DFT results

formula & case & method & aluminum-27 nuclear quadrupole coupling eQV_zz/h [MHz] & ∫(ρ↑ − ρ↓) dV over the atom's Voronoi cell [electrons] \\
\hline
aluminum nitride (AlN) & C-for-N substitution (CN), charge +1, spin 1, about C1 symmetry, nucleus: Al with 3 N at 1.84 to 1.87 Å and 1 C at 2.06 Å, 2.06 Å from the atom with the most spin & r²SCAN on HSE06 geometries & 10.5 & 0.054 \\
sapphire (alumina) & oxygen divacancy (VO–VO), charge -1, spin 1/2, about Ci symmetry, nucleus: Al with 6 O at 1.84 to 1.98 Å, 5.52 Å from the atom with the most spin, mean of 2 alike & PBEsol on HSE06 geometries & 2.44 & 0.004 \\